Calculations on LaNiO2 in P4/mmm with HSE (remark: doubtful) yield an average volume per atom of 13.1 Å^3/atom.
Calculations on Bi$_4$La$_3$Y in Cmmm with r²SCAN+SOC yield an average volume per atom of 35.4 Å^3/atom.